Cr2MoN4 (Fd-3m) / r2SCAN meta-GGA / highest magnetic moment on any atom: 2.31 μ_B / magnetization: 0.00 T / energy of the lowest non-ferromagnetic order relative to the ferromagnetic state: -138.8 meV per magnetic atom
AgNiF3 (Cmcm) / r²SCAN+U / highest magnetic moment on any atom: 1.74 μ_B / magnetization: 0.00 T / energy of the lowest non-ferromagnetic order relative to the ferromagnetic state: -14 meV per magnetic atom
MnFe2TcO6 (R32) / r²SCAN+U / highest magnetic moment on any atom: 4.05 μ_B / magnetization: 0.00 T / energy of the lowest non-ferromagnetic order relative to the ferromagnetic state: -144 meV per magnetic atom
BaMnSi (P4/nmm) / r2SCAN meta-GGA / highest magnetic moment on any atom: 3.93 μ_B / magnetization: 0.00 T / Fermi-level spin polarization magnitude: 0.0 % / energy of the lowest non-ferromagnetic order relative to the ferromagnetic state: -222.9 meV per magnetic atom